Computed values

crystal	symmetry	functional	result
Cs2LiScBi2	Ibam, #72	r2SCAN+rVV10	energy above hull 0.0 meV/atom; cohesive energy 2.83 eV/atom; density 5.33 g/cm³; formation energy with spin-orbit coupling -0.732 eV/atom
C11H8Br2	P2_1, #4	r2SCAN+rVV10 shifted to the HSE06 gap	refractive index at long wavelengths 1.95; electronic permittivity 3.79; refractive index at 589 nm 2.08; birefringence at long wavelengths 0.620; birefringence at 589 nm 0.846; onset of direct absorption at 1 per μm 3.26 eV